DFT results

Formula, Symmetry, Theory, Magnetization M [μB per atom]
ThNTe, P4/nmm, r2SCAN+rVV10, 0.00